{"compound": "zinc-blende ZnO", "system": "H_O, 1 in 16", "method": "MACE-MPA-0+D3(BJ) (machine-learned potential)", "substitution energy [eV]": 3.76}
{"compound": "InGa6P7", "space_group": "P1, no. 1", "system": "Si_P (site 4 of 4), 1 in 21", "method": "HSE06", "remark": "doubtful: it includes the strain energy of another functional's geometry", "substitution energy [eV]": 2.35}
{"compound": "In4P3As", "space_group": "P3m1", "system": "S substituting for As (site 1 of 2), 1 in 6", "method": "r2SCAN+D4", "substitution energy [eV]": 0.12}
{"compound": "ordered Sn0.1875Si0.3125Ge0.5", "space_group": "Pm, no. 6", "system": "Ga_Si (site 3 of 5), 1 in 10", "method": "SG4", "remark": "doubtful: it includes the strain energy of another functional's geometry", "substitution energy [eV]": -0.16}